{"compound": "Hg4Mg11SiTe16", "space_group": "I-42m, #121", "method": "HSEsol", "net spin moment [Bohr magnetons per atom]": 0.0}
{"compound": "La3Sb4Sr", "space_group": "Cmmm, #65", "method": "r2SCAN+rVV10", "shear modulus [GPa]": 21, "modulus of elasticity [GPa]": 55}
{"compound": "O4SZn", "space_group": "Pnma, #62", "method": "r2SCAN", "formation energy [eV per atom]": -1.5, "experiment": "formation enthalpy -978.55 kJ/mol (298 K)"}
{"compound": "BeCu2Pt6", "space_group": "P-31m, #162", "method": "r2SCAN", "net spin moment [Bohr magnetons per atom]": 0.0}
{"compound": "Cu2RuTi2(112) surface", "space_group": "I4/mmm, #139", "method": "r2SCAN", "specific surface energy [J/m^2]": 2.1}
{"compound": "BiS3Y", "space_group": "Pnma, #62", "method": "HSE06", "theoretical direct gap Eg^dir [eV]": 2.35, "theoretical band-gap energy (incl. SOC) [eV]": 1.72}
{"compound": "BaZn15S16", "space_group": "P63mc", "method": "r2SCANh", "mass per unit volume [g/cm3]": 4.11, "energy above the convex hull of competing phases [meV/atom]": 48}
{"compound": "ZrAl2Si", "space_group": "I4/mmm", "system": "(001) surface", "method": "r2SCAN", "specific surface energy [J/m^2]": 1.4}